Calculated properties

FeSc2TaS6 (P6_3/mcm) by r2SCAN+rVV10 => magnetization M 0.00 μ_B/atom
Ir5O8 (P-1), spin polarization neglected by r2SCAN => enthalpy of formation -0.70 eV per atom